DFT results

rev-vdW-DF2//r2SCAN+rVV10 gives the etch step *Zr + *OH + HCl(g) + H2O(g) → *Zr-Cl + H2O(g) + H2O(g) (HCl turning OH into H2O, with H2O as the proton's relay) on hydroxylated monoclinic ZrO₂(1̄11) with terminal OH at 2.3, bridging OH at 2.3 and H₂O at 2.3 per nm² (A_cell = 1.33 nm²) (remark: not checked against measurements; no saddle was found; the barrier from the intact adsorbed state is unknown) an overall energy barrier (largest increase from any state to a subsequent one, including desorption) of 1.47 eV.
RPBE//r2SCAN+rVV10 gives the reaction O-H* + SiMe3(OMe) → O-SiMe3* + MeOH (first ligand exchange) on α-phase Al₂O₃(0001) surface after hydroxylation, with an areal density of bridging OH of 15.3 nm⁻² (in-plane supercell area 1.37 nm²) (remark: r2SCAN+rVV10 missed its lab check on barriers; the path ends above the lowest product, and the step's own rise may be far lower) an overall energy barrier including desorption (largest rise from any state to a later one) of 2.23 eV.
RPBE//r2SCAN+rVV10 gives the reaction O-H* + VCl4 → O-VCl3* + HCl (first ligand exchange) on monoclinic HfO₂(1̄11) ALD starting surface with 2.3 terminal hydroxyls and 2.3 bridging hydroxyls (OH) per nm² (in-plane supercell area 1.31 nm²) (remark: r2SCAN+rVV10 missed its lab check on barriers; a higher saddle may lie on the way; a lower path may exist; no saddle was found; other bonds change too; the path ends above the lowest product, and the step's own rise may be far lower) an overall energy barrier including desorption (largest rise from any state to a later one) of 0.62 eV.
rev-vdW-DF2//r2SCAN+rVV10 gives the ligand transfer F* + SiHCl(CH3)2 → Cl* + SiHF(CH3)2, which hands Cl to a top Zn atom (originally bonded to 4 F and 1 O) on (101̄0) surface of fluorinated wurtzite-type ZnO, 11.9 F atoms/nm² (1.34 nm² slab cell) (remark: r2SCAN+rVV10 missed its lab check on barriers; a lower path may exist; a more strongly bound state lies off this path; the surface is metastable, as it has a lower form) an overall barrier including desorption (largest rise from any state to a later one) of 0.52 eV.
RPBE//r2SCAN+rVV10 predicts that the reaction GeH3(g) + H* → GeH4(g) (abstraction by a radical) at a surface Ge atom on Ge(001)-2x1:H (in-plane supercell area 2.56 nm²) (remark: r2SCAN+rVV10 missed its lab check on barriers; no saddle was found; the barrier from the intact adsorbed state is unknown) has an overall energy barrier including desorption (largest rise from any state to a later one) of 0.00 eV.
r2SCAN+rVV10 gives the etch step *RuOCl + *Cl → RuOCl2(g) (the Ru is an adatom, and takes Cl from the terrace) on Ru(101̄0) with its terrace covered by 6.5 Cl per nm² (0.92 nm² slab cell) (remark: not checked against measurements; r2SCAN+rVV10's magnetism here may be an artefact; the open-shell product is less sure; the saddle may be that of another motion) an overall barrier including desorption (largest rise from any state to a later one) of 5.67 eV.
ωB97M-V//r2SCAN+rVV10 predicts that the reaction O-Sb(OEt)2* + Te(SiMe3)2 → O-Sb(OEt)(Te(SiMe3))* + SiMe3(OEt) (ligand swap with a co-reactant; following O-H* + Sb(OEt)3 → O-Sb(OEt)2* + EtOH; the grafted Sb is bonded to one O of the surface) on hydroxylated (101) surface of α-cristobalite SiO₂, 4.9 OH nm⁻², all single silanols (in-plane supercell area 1.63 nm²) (remark: not checked against measurements; includes a rearrangement after desorption) has an overall energy barrier including desorption (largest rise from any state to a later one) of 0.95 eV.